monoclinic VCo (space group P2/m); r2SCAN meta-GGA; mean first-shell distance ⟨R⟩ for the Co site: 2.562 angstrom